Simulation summary

At the MACE-MPA-0 (machine-learned potential) level, NiCoMo$_{2}$P$_{2}$ [P-62m] (-0.5% biaxial strain in the (0001) plane) shows an energy relative to the unstrained cell of 0.624 meV/atom and a mean in-plane stress, positive in tension of -1.693 GPa.
At the PBEsol level, Nb$_{3}$V$_{2}$CN$_{4}$ [Immm] shows a density of states within about 0.2 eV of the Fermi level of 0.498 states/eV per atom.
According to PBEsol, CaSr [Pmma] has a formation energy of 0.0 eV/atom.
At the PBE level, hafnium monocarbide (HfC) [Fm-3m] (on the lattice of NbC) shows a density of states within about 0.2 eV of the Fermi level of 0.137 states/eV per atom.
According to HSE06, an ultrathin sheet of germanium monotelluride (GeTe) has a calculated band gap of 0.9 eV.
According to PBEsol, calcite-type InBO3 [R-3c] (-4.5% biaxial strain in the (10-10) plane, other dimensions held) has a hole mass (harmonic mean over directions) of 1.326 m_e, an energy relative to the unstrained cell of 56.67 meV/atom and a mean in-plane stress, positive in tension of -20.64 GPa.
According to PBE, NiTi$_{7}$Si$_{8}$ [Cm] (at 4 GPa) has a volume of 14 Å³/atom.
According to rev-vdW-DF2, SnGe$_{3}$Se$_{3}$Te [Pm] has a shortest distance from Se to its first shell of neighbours of 2.578 Å and a longest distance from Se to its first shell of neighbours of 2.832 Å.
According to AM05, BiGaCu$_{6}$ [P-6m2] (+0.5% biaxial strain in the (0001) plane) has a density of states within about 0.2 eV of the Fermi level of 0.302 states/eV per atom.
According to LDA, monoclinic cobalt monogermanide (+0.8% biaxial strain in the (001) plane) has a volume of 13 Å³/atom.
At the LDA level, Mo4SSe7 [Pm] (-1.5% biaxial strain in the (001) plane) shows a hole mass (harmonic mean over directions) of 1.057 m_e.
According to PBE, an ultrathin sheet of CdSnSe$_{2}$ (on the lattice of SnGeSe2) (remark: doubtful) has a work function of 4.2 eV.
According to PBEsol, an ultrathin sheet of platinum(IV) sulfide (PtS$_{2}$) (+4% biaxial strain in its plane) has a mean distance to the nearest neighbour of 2.409 Å, a height between the outermost atoms of 2.280 Å, a shortest distance from Pt to its first shell of neighbours of 2.409 Å and a longest distance from Pt to its first shell of neighbours of 2.409 Å.
At the PBE+SOC level, BaPd2CTe [P4mm] (-3% biaxial strain in the (001) plane) shows a calculated band gap of 0.0 eV.
At the PBEsol level, SnGe2Se3 [Cm] (+1.6% biaxial strain in the (001) plane) shows a volume of 24 Å³/atom.
According to PET-MAD-S 1.6 (machine-learned potential), In$_{2}$NAs [R3m] has a formation energy of 0.0 eV/atom.